Simulation summary

Crystal & System & Method & Remark & Adsorbate binding energy E_b (more negative = stronger binding) [eV] \\
\hline
Si₂Cl₆ adsorbed on Si(100)-(2×1) with one OH and one H per dimer, all OH on the same side of the row & molecularly adsorbed at 0.85 per nm² & HSE06-D3//r2SCAN+rVV10 & not checked against measurements & -0.73 \\